According to ωB97M-V//ωB97X-D3(BJ), the gas-phase dissociative ionization e⁻ + Bi(NH2) → Bi + NH2⁺ + 2 e⁻ (remark: not checked against measurements) has a reaction threshold energy from thermochemistry at 0 K of 13.18 eV. According to PBE0-D3(BJ)//ωB97X-D3(BJ), the gas-phase dissociative electron attachment e⁻ + SnMe2(tBu) → SnMe2 + tBu⁻ (remark: not checked against measurements) has a reaction threshold energy from thermochemistry at 0 K of 1.47 eV.